{"compound": "the gas-phase dissociative ionization e⁻ + ZrOCl2 → ZrOCl + Cl⁺ + 2 e⁻", "method": "PBE0-D3(BJ)//ωB97X-D3(BJ)", "remark": "not checked against measurements", "thermodynamic threshold energy at 0 K [eV]": 17.97}
{"compound": "the aqueous cleavage of the B-O bond of [BF3-OH]⁻ by HF", "system": "3 further explicit waters, etchant at 1 mol/L, direct path with no adduct", "method": "r²SCAN-D4/SMD//B3LYP-D4", "remark": "this method missed its lab check; the change with temperature is unreliable", "log10 of the per-bond transition state theory rate in s⁻¹ at 80 °C in 1 M etchant": -3.4}